DFT results

the aqueous cleavage of the Ge-O bond of Ge(OH)3-OSiH3 (a cluster model of SiGe's oxide) by acid hydrolysis with H3O⁺ (3 further explicit waters, etchant at 1 mol/L, associative path) was studied in r2SCAN-D4/SMD//B3LYP-D4 (remark: this method missed its lab check; probably too high, as the hydronium must stay beside the bond), where its ΔG of the reactant complex vs. separated reactants (25 °C) equals 23.5 kJ/mol, its free energy of the Ge–O bond-forming transition state TS1 relative to the isolated reactants at 25 °C equals 44.3 kJ/mol, its relative Gibbs energy of intermediate 1 (adduct, 25 °C, separated reactants = 0) equals 39.2 kJ/mol, its free energy of intermediate 2 (an adduct) with respect to the isolated reactants at 25 °C equals 50.1 kJ/mol, its Gibbs energy ΔG at 25 °C of transition state 3 (germanium–oxygen bond cleavage accompanied by hydrogen transfer) referenced to infinitely separated reactants equals 54.1 kJ/mol and its free energy of the product complex with respect to the isolated reactants at 25 °C equals 39.5 kJ/mol. the Ge–O bond-breaking reaction Ge(OH)<sub>2</sub>F-OSiH<sub>3</sub> + F⁻ in water (SiGe oxide cluster model) (plus 3 explicit H2O, etchant conc. 1 M, proceeding associatively) was studied in PBE0-D3(BJ)/SMD//B3LYP-D4 (remark: this method missed its lab check), where its ΔG of the reactant complex vs. separated reactants (25 °C) equals 8.9 kJ/mol, its free energy of the Ge–F bond-forming transition state TS1 relative to the isolated reactants at 25 °C equals 24.5 kJ/mol, its relative Gibbs energy of intermediate 1 (adduct, 25 °C, separated reactants = 0) equals -16.3 kJ/mol, its free energy of the second transition state (formation of the Ge–O bond) relative to the isolated reactants at 25 °C equals 13.5 kJ/mol, its free energy of intermediate 2 (an adduct) with respect to the isolated reactants at 25 °C equals 8.2 kJ/mol and its G<sub>rel</sub> of the 3rd TS (2 H transfers, T = 25 °C, separated reactants as reference) equals 37.8 kJ/mol. Within r2SCAN-D4/SMD//B3LYP-D4, the aqueous cleavage of the Si-C bond of Si(CH2SiH3)(OH)2-CH2SiH3 (a cluster model of SiC or SiCO) by HF (3 further explicit waters, etchant at 1 mol/L, dissociative path) (remark: this method missed its lab check) is found to have a ΔG of the reactant complex vs. separated reactants (25 °C) of 15.5 kJ/mol, a Gibbs energy of the first transition state relative to the separated reactants (Si-C breaks and H transfer, 25 °C) of 133.2 kJ/mol, a Gibbs energy of the first intermediate relative to the separated reactants (with the bond broken and nothing in its place, 25 °C) of 92.6 kJ/mol, a relative Gibbs energy of TS2 (2 H transfers, 25 °C, separated reactants = 0) of 105.6 kJ/mol, a ΔG(INT2) vs. separated reactants (bond broken, site left vacant, 25 °C) of 108.6 kJ/mol and a free energy of the product complex with respect to the isolated reactants at 25 °C of -88.4 kJ/mol. HF attack on SiHF<sub>2</sub>-H with Si–H cleavage in water (plus 3 explicit H2O, etchant conc. 1 M, proceeding associatively) was studied in PBE0-D3(BJ)/SMD//B3LYP-D4 (remark: this method missed its lab check), where its ΔG of the reactant complex vs. separated reactants (25 °C) equals 25.3 kJ/mol, its Gibbs activation energy ΔG‡ of TS1 measured from the separate reactants (2 H transfers with formation of the Si-F bond, 25 °C) equals 27.6 kJ/mol, its Gibbs free energy change for forming the intermediate adduct from the separated reactants at 25 °C equals 9.4 kJ/mol, its ΔG(separated reactants → TS2) for Si–H bond cleavage with transfer of H at 25 °C equals 50.5 kJ/mol and its free energy of the product complex with respect to the isolated reactants at 25 °C equals -69.9 kJ/mol. Within LC-ωPBE-D3(BJ)/SMD//B3LYP-D4, the aqueous cleavage of the Ge-Ge bond of GeHF2-GeH3 (a cluster model of germanium) by F⁻ (3 further explicit waters, etchant at 1 mol/L, associative path) (remark: this method missed its lab check) is found to have a ΔG of the reactant complex vs. separated reactants (25 °C) of 42.3 kJ/mol, a relative Gibbs energy of intermediate 1 (adduct, 25 °C, separated reactants = 0) of 14.2 kJ/mol, a free energy of the second transition state (formation of the Ge–O bond) relative to the isolated reactants at 25 °C of 73.6 kJ/mol, a free energy of intermediate 2 (an adduct) with respect to the isolated reactants at 25 °C of 68.6 kJ/mol, a Gibbs energy of the third transition state relative to the separated reactants (Ge-Ge breaks, 25 °C) of 147.8 kJ/mol and a Gibbs free energy of intermediate 3 (bond cleaved, new group on the central atom) relative to the separated reactants at 25 °C of 132.5 kJ/mol. Within LC-ωPBE-D3(BJ)/SMD//B3LYP-D4, Si cluster model Si(SiH<sub>3</sub>)<sub>2</sub>(OH)-H undergoing Si-H oxidation by H<sub>2</sub>O<sub>2</sub> in water (3 extra explicit H2O, [etchant] = 1 M, multistep oxidation pathway) (remark: this method missed its lab check) is found to have a ΔG of the reactant complex vs. separated reactants (25 °C) of 24.2 kJ/mol, a Gibbs activation energy ΔG‡ of TS1 measured from the separate reactants (3 H transfers with formation of the Si-O bond, 25 °C) of 87.7 kJ/mol, a Gibbs free energy change for forming the intermediate adduct from the separated reactants at 25 °C of 34.5 kJ/mol, a Gibbs energy of the second transition state relative to the separated reactants (H-O forms, Si-H breaks, O-O breaks and 2 H transfers, 25 °C) of 150.3 kJ/mol and a free energy of the product complex with respect to the isolated reactants at 25 °C of -419.9 kJ/mol. Within r2SCAN-D4/SMD//B3LYP-D4, Si–O bond scission in SiF<sub>3</sub>-OSi(OH)F<sub>2</sub>, a molecular model of SiO<sub>2</sub>, via acidic hydrolysis with H<sub>3</sub>O⁺ in water (plus 3 explicit H2O, etchant conc. 1 M, proceeding associatively) (remark: this method missed its lab check; probably too high, as the hydronium must stay beside the bond) is found to have a ΔG of the reactant complex vs. separated reactants (25 °C) of 25.8 kJ/mol, a free energy of the Si–O bond-forming transition state TS1 relative to the isolated reactants at 25 °C of 48.5 kJ/mol, a Gibbs free energy change for forming the intermediate adduct from the separated reactants at 25 °C of 37.6 kJ/mol, a Gibbs free energy of TS2 (Si–O bond cleavage with 2 H transfers) relative to the separated reactants at 25 °C of 60.7 kJ/mol and a free energy of the product complex with respect to the isolated reactants at 25 °C of 46.7 kJ/mol. Within LC-ωPBE-D3(BJ)/SMD//B3LYP-D4, the aqueous cleavage of the Si-N bond of Si(OH)3-N(CH3)2 (a cluster model of SiCN) by water (3 further explicit waters, in pure water, associative path) (remark: this method missed its lab check) is found to have a ΔG of the reactant complex vs. separated reactants (25 °C) of -0.4 kJ/mol, a Gibbs activation energy ΔG‡ of TS1 measured from the separate reactants (2 H transfers with formation of the Si-O bond, 25 °C) of 50.1 kJ/mol, a Gibbs free energy change for forming the intermediate adduct from the separated reactants at 25 °C of -17.3 kJ/mol, a ΔG(separated reactants → TS2) for Si–N bond cleavage with transfer of hydrogen at 25 °C of 4.0 kJ/mol and a free energy of the product complex with respect to the isolated reactants at 25 °C of -55.8 kJ/mol. Within PBE0-D3(BJ)/SMD//B3LYP-D4, the aqueous cleavage of the Si-N bond of Si(NHSiH3)3-NH2 (a cluster model of silicon nitride) by acid hydrolysis with H3O⁺ (3 further explicit waters, etchant at 1 mol/L, associative path) (remark: this method missed its lab check) is found to have a ΔG of the reactant complex vs. separated reactants (25 °C) of -18.4 kJ/mol, a free energy of the Si–O bond-forming transition state TS1 relative to the isolated reactants at 25 °C of 19.0 kJ/mol, a Gibbs free energy change for forming the intermediate adduct from the separated reactants at 25 °C of 2.1 kJ/mol, a ΔG(separated reactants → TS2) for Si–N bond cleavage with transfer of hydrogen at 25 °C of 16.5 kJ/mol and a free energy of the product complex with respect to the isolated reactants at 25 °C of -75.2 kJ/mol. Within ωB97M-V/SMD//B3LYP-D4, the aqueous cleavage of the Zr-N bond of Zr(OH)3-NHZr(OH)3 (a cluster model of the oxidised surface of a nitride of Zr) by HF (3 further explicit waters, etchant at 1 mol/L, a path on which the metal first binds the new group) (remark: this method missed its lab check; includes the metal's uptake of water; the metal may hold too few waters; forms with a further bridge, which can be much lower, were left out) is found to have a ΔG of the reactant complex vs. separated reactants (25 °C) of -147.8 kJ/mol, a free energy of the Zr–F bond-forming transition state TS1 relative to the isolated reactants at 25 °C of -124.4 kJ/mol, a ΔG of the intermediate vs. separated reactants (bond intact, new ligand other than H2O on the metal, 25 °C) of -177.1 kJ/mol and a free energy of the product complex with respect to the isolated reactants at 25 °C of -232.0 kJ/mol. aqueous Zr–N bond cleavage by H2O in ZrF<sub>3</sub>-NHZr(OH)<sub>3</sub> (oxidized Zr nitride surface cluster) (model with 3 extra explicit waters, bond hydrolysis in pure water) was studied in ωB97M-V/SMD//B3LYP-D4 (remark: this method missed its lab check; includes the metal's uptake of water; the metal may hold too few waters; forms with a further bridge, which can be much lower, were left out), where its ΔG of the reactant complex vs. separated reactants (25 °C) equals -176.6 kJ/mol, its relative Gibbs free energy of the Zr–N cleavage TS at 25 °C (separated reactants = 0) equals -99.2 kJ/mol and its free energy of the product complex with respect to the isolated reactants at 25 °C equals -214.8 kJ/mol. Within PBE0-D3(BJ)/SMD//B3LYP-D4, the aqueous oxidation of the Ge-Si bond of Ge(OSiH3)2(SiH3)-SiH3 (a cluster model of SiGe under its native oxide) by H2O2 (3 further explicit waters, etchant at 1 mol/L, multistep oxidation) (remark: this method missed its lab check) is found to have a ΔG of the reactant complex vs. separated reactants (25 °C) of 22.2 kJ/mol, a Gibbs energy of the first transition state relative to the separated reactants (Si-O forms, Ge-Si breaks and H transfer, 25 °C) of 90.2 kJ/mol, a Gibbs energy of the reaction intermediate referenced to the infinitely separated reactants (after bond scission, with no group in its place, 25 °C) of 61.1 kJ/mol, a Gibbs energy of the second transition state relative to the separated reactants (Ge-O forms, O-O breaks and 2 H transfers, 25 °C) of 88.1 kJ/mol and a free energy of the product complex with respect to the isolated reactants at 25 °C of -410.1 kJ/mol. Within PBE0-D3(BJ)/SMD//B3LYP-D4, the aqueous cleavage of the Ge-O bond of Ge(OH)3-OH by H2O2 (keeping its O-O bond) (3 further explicit waters, etchant at 1 mol/L, associative path) (remark: this method missed its lab check) is found to have a ΔG of the reactant complex vs. separated reactants (25 °C) of 14.0 kJ/mol, a Gibbs activation energy ΔG‡ of TS1 measured from the separate reactants (2 H transfers with formation of the Ge-O bond, 25 °C) of 62.6 kJ/mol, a relative Gibbs energy of intermediate 1 (adduct, 25 °C, separated reactants = 0) of 50.3 kJ/mol, a free energy of intermediate 2 (an adduct) with respect to the isolated reactants at 25 °C of 40.6 kJ/mol, a free energy of the third transition state (Ge-O bond breaking) with respect to the isolated reactants at 25 °C of 47.8 kJ/mol and a free energy of the product complex with respect to the isolated reactants at 25 °C of 28.4 kJ/mol. the aqueous cleavage of the Si-O bond of Si(OSi(OH)3)(OH)2-OSi(OH)3 (a cluster model of SiO2) by F⁻ (plus 3 explicit H2O, etchant conc. 1 M, proceeding associatively) was studied in ωB97M-V/SMD//B3LYP-D4 (remark: this method missed its lab check), where its ΔG of the reactant complex vs. separated reactants (25 °C) equals -10.3 kJ/mol, its free energy of the Si–F bond-forming transition state TS1 relative to the isolated reactants at 25 °C equals 26.7 kJ/mol, its Gibbs free energy change for forming the intermediate adduct from the separated reactants at 25 °C equals 4.5 kJ/mol, its Gibbs free energy change ΔG on going from the separated reactants to the second TS (Si–O scission) at 25 °C equals 42.4 kJ/mol and its free energy of the product complex with respect to the isolated reactants at 25 °C equals 14.9 kJ/mol. Si-Si bond oxidation by peracetic acid in water (Si cluster model Si(SiH<sub>3</sub>)<sub>2</sub>(OH)-SiH<sub>3</sub>) (3 extra explicit H2O, [etchant] = 1 M, multistep oxidation pathway) was studied in r2SCAN-D4/SMD//B3LYP-D4 (remark: this method missed its lab check), where its ΔG of the reactant complex vs. separated reactants (25 °C) equals 19.0 kJ/mol, its free energy of the Si–O bond-forming transition state TS1 relative to the isolated reactants at 25 °C equals 77.8 kJ/mol, its Gibbs free energy change for forming the intermediate adduct from the separated reactants at 25 °C equals 60.1 kJ/mol, its ΔG(isolated reactants → TS2) at 25 °C (Si-O forms while Si-Si and O-O break in TS2) equals 52.7 kJ/mol and its free energy of the product complex with respect to the isolated reactants at 25 °C equals -490.1 kJ/mol. the aqueous oxidation of the Si-Si bond of SiH-Si at a corner of a ten-atom cage cut from silicon and capped with H, as on a (111) face (a cluster model of silicon) by peracetic acid (microsolvated by 3 additional waters, 1 mol/L etchant, concerted oxidation) was studied in ωB97M-V/C-PCM//B3LYP-D4 (remark: this method missed its lab check), where its ΔG of the reactant complex vs. separated reactants (25 °C) equals 33.9 kJ/mol, its Gibbs energy of the transition state relative to the separated reactants (2 Si-O bonds form, Si-Si breaks, O-O breaks and H transfer, 25 °C) equals 140.1 kJ/mol and its free energy of the product complex with respect to the isolated reactants at 25 °C equals -436.3 kJ/mol.